Computed values

w-AlN, Mo_Al, charge -1, spin 2, about C1 symmetry, nucleus: Mo with 4 N at 2.11 to 2.18 Å, part of the defect and with the most spin
functional: r2SCAN on HSE06 geometries
spin-up minus spin-down electron count in the atom's Voronoi cell: 2.810 electrons

zinc-blende GaP (No. 216), Zr_Ga, charge -1, spin 1, about Td symmetry, nucleus: P with 4 Ga at 2.35 to 2.36 Å, 5.98 Å from the atom with the most spin, mean of 12 alike
functional: r2SCAN on HSE06 geometries
spin-up minus spin-down electron count in the atom's Voronoi cell: 0.008 electrons

4H-SiC (No. 186), C antisite on the Si site adjacent to vanadium incorporated on the Si sublattice, 4H polytype, charge -1, spin 1, on the quasi-cubic site of Si and the quasi-cubic site of Si, about C1 symmetry, nucleus: Si with 4 C at 1.85 to 1.91 Å, 3.17 Å from the atom with the most spin
functional: HSE06
spin-up minus spin-down electron count in the atom's Voronoi cell: 0.008 electrons
s-orbital spin population in the atom's PAW sphere: 0.003 electrons
l = 1 component of the spin population in the atom's PAW sphere: 0.004 electrons

monoclinic HfO2, Lu_Hf–Ti_Hf pair, charge +1, spin 1, about C1 symmetry, nucleus: Ti with 7 O at 1.82 to 2.22 Å, part of the defect, 2.08 Å from the atom with the most spin
functional: DD-PBE0 on HSE06 geometries
spin-up minus spin-down electron count in the atom's Voronoi cell: -0.035 electrons

hexagonal GaN, F_N–In_Ga pair, charge +1, spin 1/2, about Cs symmetry, nucleus: Ga with 4 N at 1.93 to 1.95 Å, 3.26 Å from the atom with the most spin, mean of 2 alike
functional: HSE06
remark: this charge is never the stable one
spin-up minus spin-down electron count in the atom's Voronoi cell: 0.005 electrons
s-orbital spin population in the atom's PAW sphere: 0.002 electrons
l = 1 component of the spin population in the atom's PAW sphere: 0.002 electrons
atomic d spin population ρd (PAW sphere): 0.002 electrons

diamond (C), Mg_C–H_i pair, charge 0, spin 1/2, about Cs symmetry, nucleus: Mg with 1 H at 1.56 Å and 10 C at 1.80 to 2.49 Å, part of the defect, 1.8 Å from the atom with the most spin
functional: HSE06
spin-up minus spin-down electron count in the atom's Voronoi cell: 0.052 electrons
s-orbital spin population in the atom's PAW sphere: -0.006 electrons
l = 1 component of the spin population in the atom's PAW sphere: 0.040 electrons
atomic d spin population ρd (PAW sphere): 0.020 electrons

cubic Y2O3 (Ia-3), Sn on Y's site, charge -2, spin 1/2, on the Y site with 6 O at a mean 2.28 Å, about C3 symmetry, nucleus: Y with 6 O at 2.21 to 2.36 Å, 3.56 Å from the atom with the most spin, mean of 3 alike
functional: PBEsol on HSE06 geometries
remark: this charge is never the stable one
spin-up minus spin-down electron count in the atom's Voronoi cell: 0.066 electrons

rutile SnO2 (P42/mnm), Hg on Sn's site, charge +1, spin 1/2, about C2h symmetry, nucleus: Sn with 6 O at 2.03 to 2.09 Å, 2.03 Å from the atom with the most spin, mean of 2 alike
functional: r2SCAN on HSE06 geometries
spin-up minus spin-down electron count in the atom's Voronoi cell: -0.002 electrons

alpha-quartz SiO2 (P3221), Hg on Si's site, charge +1, spin 3/2, about C1 symmetry, nucleus: Si with 4 O at 1.59 to 1.67 Å, 1.67 Å from the atom with the most spin
functional: HSE06
remark: a lower, rearranged state exists; the ground state is unsure
spin-up minus spin-down electron count in the atom's Voronoi cell: -0.005 electrons
s-orbital spin population in the atom's PAW sphere: -0.005 electrons
l = 1 component of the spin population in the atom's PAW sphere: -0.009 electrons
atomic d spin population ρd (PAW sphere): 0.003 electrons

diamond cubic Si, Se_Si–Se_Si pair, charge +1, spin 1/2, about D3d symmetry, nucleus: Si with 4 Si at 2.35 to 2.36 Å, 3.86 Å from the atom with the most spin, mean of 6 alike
functional: r2SCAN on HSE06 geometries
remark: probably depends on the cell's size; sensitive to the k-mesh
spin-up minus spin-down electron count in the atom's Voronoi cell: 0.006 electrons

hexagonal La2O3, Y_La–Zr_La pair, charge 0, spin 1/2, about Cs symmetry, nucleus: La with 7 O at 2.38 to 2.68 Å, 4.0 Å from the atom with the most spin, mean of 2 alike
functional: PBEsol on HSE06 geometries
remark: this charge is never the stable one
spin-up minus spin-down electron count in the atom's Voronoi cell: 0.008 electrons

zinc-blende Si0.5Ge0.5, Sn_Ge–V_Si pair, an ordered alloy, charge -1, spin 1/2, about Cs symmetry, nucleus: Si with 3 Ge at 2.39 to 2.45 Å and 1 Sn at 2.73 Å, 4.29 Å from the atom with the most spin, mean of 2 alike
functional: PBEsol on HSE06 geometries
remark: sensitive to the k-mesh
spin-up minus spin-down electron count in the atom's Voronoi cell: 0.055 electrons

ordered Hf0.5Zr0.5O2 (No. 7), Ta_Hf–V_O pair, polar orthorhombic phase, Hf and Zr in alternate (001) planes, charge -2, spin 1/2, on the O site with 1 Hf and 2 Zr at a mean 2.11 Å, about C1 symmetry, nucleus: Zr with 6 O at 2.16 to 2.46 Å and 1 Ta at 2.83 Å, 2.83 Å from the atom with the most spin
functional: PBEsol on HSE06 geometries
spin-up minus spin-down electron count in the atom's Voronoi cell: 0.126 electrons

orthorhombic Si2N2O (No. 36), Cr_Si, charge -1, spin 3/2, about C1 symmetry, nucleus: Si with 1 O at 1.63 Å and 3 N at 1.68 to 1.74 Å, 3.17 Å from the atom with the most spin
functional: DD-PBE0 on HSE06 geometries
spin-up minus spin-down electron count in the atom's Voronoi cell: 0.009 electrons

monoclinic ZrO2 (P21/c), Si on Zr's site next to Si on Zr's site, charge +1, spin 1/2, about C1 symmetry, nucleus: Si with 4 O at 1.64 to 1.66 Å, part of the defect, 2.89 Å from the atom with the most spin
functional: DD-PBE0 on HSE06 geometries
spin-up minus spin-down electron count in the atom's Voronoi cell: -0.004 electrons

InGaZnO4 (P2/m), Tc on Ga's site, Ga and Zn ordered in rows, charge +1, spin 3/2, about Cs symmetry, nucleus: In with 6 O at 2.13 to 2.23 Å, 3.66 Å from the atom with the most spin, mean of 2 alike
functional: HSE06
spin-up minus spin-down electron count in the atom's Voronoi cell: 0.004 electrons
s-orbital spin population in the atom's PAW sphere: 0.002 electrons
l = 1 component of the spin population in the atom's PAW sphere: 0.002 electrons
atomic d spin population ρd (PAW sphere): 0.001 electrons